Calculated properties

Compound	Symmetry	System	Method	Result
orthorhombic cesium lead tribromide	-	uniaxial [010] strain of -2.4%	DFT-HSE06	calculated lowest direct band-gap energy E_dir 3.915 eV; median ħω of optical transitions 6.953 eV
Ag3CuSe2	R32	-1.5% biaxial strain in the (11-20) plane, other dimensions held	r²SCAN+SOC	strain energy 4.720 meV/atom; average in-plane stress (tensile positive) -2.492 GPa